Computed values

NiSi (Pnma), La on Si's site by r²SCAN => net Bader charge of lanthanum 1.23 e, atomic magnetic moment of lanthanum 0 Bohr magnetons, V_rel 20.8 Å^3, minimum La-Ni distance 2.55 angstrom, minimum La-Si distance 2.91 angstrom
NbN (niobium nitride) (P-6m2), vacancy-assisted lanthanum migration, substitutional on the Nb site, paired with V_Nb by r²SCAN => net Bader charge of the La atom in the transition state 1.48 e, μ(La) at the transition state 0 Bohr magnetons, relaxation volume at the saddle point 8.8 Å^3, d_min(La-N) at the TS 2.33 angstrom, d_min(La-Nb) at the TS 2.93 angstrom
Ni2Si (dinickel silicide) (Pnma), vacancy-assisted lanthanum migration, replacing nickel, paired with a nickel vacancy, b the shortest and c the longest axis by r²SCAN (remark: in the lowest pair an atom of Si has filled the Ni vacancy and left its own site empty) => Bader charge of La in the lowest-energy configuration 1.26 e, local magnetic moment on La in the most stable configuration 0 Bohr magnetons, defect-induced volume change upon relaxation, lowest-energy state 16.8 Å^3, nearest lanthanum-nickel separation in the lowest-energy state 2.50 angstrom, nearest lanthanum-silicon separation in the lowest-energy state 3.00 angstrom
WN (tungsten mononitride) (Pm-3m), interstitial lanthanum diffusion by r²SCAN (remark: a structure wasn't relaxed in its final electronic state) => net Bader charge of the La atom in the transition state 1.41 e, μ(La) at the transition state 0 Bohr magnetons, relaxation volume at the saddle point 23.3 Å^3, d_min(La-N) at the TS 2.22 angstrom, d_min(La-W) at the TS 2.85 angstrom
Mo3Si (trimolybdenum silicide) (Pm-3n), lanthanum substituting for silicon by r²SCAN => net Bader charge of lanthanum 0.38 e, atomic magnetic moment of lanthanum 0 Bohr magnetons, V_rel 15.1 Å^3, minimum La-Mo distance 2.85 angstrom
La_i in amorphous Ni60Nb40, relaxation started from the biggest holes in the network, averaged over sites by r²SCAN (remark: a learned potential made the glass) => La Bader charge at the local minimum 0.95 e, atoms-in-molecules (AIM) volume of La at its stable site 18.7 Å^3, atomic magnetic moment of La at a local energy minimum 0 Bohr magnetons, relaxed NN distance around La 2.52 angstrom
hexagonal lanthanum oxide, interstitial oxygen adjacent to interstitial oxygen, defect charge -2, at the O position coordinated by 6 lanthanum atoms at 2.73 Å by r²SCAN => q_Bader(La) averaged over 2 atoms 3.1 Å from the defect center 2.08 e, atoms-in-molecules (AIM) charge of one oxygen atom 3.1 Å from the defect's center -0.77 e, atoms-in-molecules (AIM) charge of one lanthanum atom 3.4 Å from the defect's center 2.08 e, q_Bader(La) averaged over 2 atoms 3.9 Å from the defect center 2.08 e, atoms-in-molecules (AIM) charge of one oxygen atom 4.1 Å from the defect's center -1.35 e, atoms-in-molecules (AIM) charge of one lanthanum atom 4.1 Å from the defect's center 2.08 e
La_i in amorphous Ru70Ta30, relaxation started from the biggest holes in the network, averaged over sites by r²SCAN (remark: a learned potential made the glass) => QTAIM charge of La at the saddle point of the hop with the smallest migration barrier 0.96 e, VB(La) at the TS of the lowest-Ea hop 18.1 Å^3, atomic magnetic moment of La at the saddle of the minimum-barrier hop 0 Bohr magnetons, first-neighbor distance of La at the saddle of the hop with the lowest activation energy 2.52 angstrom